Within r2SCAN+D3(BJ)-ATM, Nb3B4 (C2/m) is found to have a density of states within about 0.4 eV of the Fermi level of 0.285 states/eV per atom.
Within HSE06, a neutral gallium-on-magnesium antisite in Ba2Mg2Ga (C2/c) (40-atom simulation cell, with respect to the elemental phases) (remark: doubtful: it includes the strain energy of another functional's geometry) is found to have a formation energy of -0.62 eV.